Computed values

Cr<sub>3</sub>MnRh<sub>12</sub> (P4/mmm) | DFT (r2SCAN) | largest sphere-integrated spin magnetisation 3.80 μ_B
Pu7AsBr12 (R-3) | r2SCAN+U | absolute value of the spin moment μ<sub>S</sub> at the As site (SOC included) 0.15 μ_B | net spin magnetisation including spin-orbit coupling 40.03 μB per formula unit
Sc3NiPd2 (P4/mmm) | DFT (r2SCAN) | bulk resistivity times mean free path along the axis where the product is largest 8.82 ×10⁻¹⁶ Ω m²
Li<sub>3</sub>Rh<sub>2</sub>IrO<sub>6</sub> (C2/m) | DFT (r2SCAN) | energy separation between the two highest valence bands 0.08 eV
CaNi4In6 (I-42m) | DFT (r2SCAN) | absorption cross section per unit volume of a small sphere in water from 400 to 700 nm 11 μm²/μm³ | absorption cross section per unit volume of a small sphere in water from 700 to 1350 nm 3.7 μm²/μm³
K<sub>4</sub>ZnO<sub>3</sub> (P-1) | DFT (r2SCAN) | calculated smallest direct gap 2.26 eV
Zn<sub>2</sub>Mn(AsO<sub>4</sub>)<sub>2</sub> (P-1) | r2SCAN+U | ΔH<sub>f</sub> -1.68 eV/atom
C12H12AgN3O3S (P-1) | r2SCAN+rVV10 | elastic stiffness C45 0.3 GPa | elastic stiffness C46 0.1 GPa | elastic stiffness C56 -2.8 GPa
Sr2PdAl4Si3 (P-4m2) | DFT (r2SCAN) | reflectivity (450 nm) 56 % | reflectivity (550 nm) 49 % | reflectivity (633 nm) 53 % | reflectivity (650 nm) 53 %
Cs<sub>2</sub>CeP<sub>2</sub>S<sub>7</sub> (C2) | r2SCAN+rVV10 | hull distance 3 meV per atom | E<sub>coh</sub> per atom 4.12 eV/atom | density ρ 3.25 g/cc
scheelite-type YAsO4 (I41/a) | DFT (r2SCAN) | density-of-states mass of conduction electrons 0.53 m_e | CB effective density of states at room temperature 9.7e+18 per cm³ | energy offset of the second conduction band from the first 1.29 eV | valence-band hole effective mass 3.7 m_e | m<sub>dh</sub>* 7.8 m_e | valence-band effective DOS at room temperature 5.5e+20 per cm³
Ba<sub>3</sub>Ta<sub>2</sub>MoO<sub>9</sub> (P-3m1) | DFT (r2SCAN) | Curie point temperature 423 K | magnetic transition temperature from mean-field theory (MFT) 524 K | Weiss temperature 524 K | magnon band width 203 meV
NiTi<sub>2</sub>O<sub>2</sub>(PO<sub>4</sub>)<sub>2</sub> (P2<sub>1</sub>/c) | r2SCAN+U | density-of-states mass of conduction electrons 6.0 m_e | CB effective density of states at room temperature 3.7e+20 per cm³ | energy offset of the next same-spin conduction band 0.00 eV | separation between E<sub>c</sub>↑ and E<sub>c</sub>↓ 0.01 eV | valence-band hole effective mass 7.2 m_e | m<sub>dh</sub>* 7.8 m_e
NbCuZnAl (Pmmm) | DFT (r2SCAN) | electric field gradient (EFG) V<sub>zz</sub> at niobium nuclei 1.14 ×10²¹ V/m² | quadrupole asymmetry parameter for niobium 0.46 | size of the Nb NMR quadrupolar coupling C<sub>Q</sub> 8.85 MHz | highest ν<sub>NQR</sub>(Nb) 1.45 MHz | electric field gradient (EFG) V<sub>zz</sub> at copper nuclei 4.80 ×10²¹ V/m² | quadrupole asymmetry parameter for copper 0.23
Tl<sub>4</sub>Ni<sub>7</sub>(PO<sub>4</sub>)<sub>6</sub> (Cm) | r2SCAN+U | hole effective mass along the b axis 4.0 m_e | valence-band hole effective mass at an angle of 2° to a 12 m_e | hole effective mass at 2° from the normal to the ab plane 33 m_e
Y3AlN (Pm-3m) | DFT (r2SCAN) | electric field gradient (EFG) V<sub>zz</sub> at yttrium nuclei -16.0 ×10²¹ V/m² | quadrupole asymmetry parameter for yttrium 0.00 | electric field gradient (EFG) V<sub>zz</sub> at aluminum nuclei 0.00 ×10²¹ V/m² | electric field gradient (EFG) V<sub>zz</sub> at nitrogen nuclei 0.00 ×10²¹ V/m²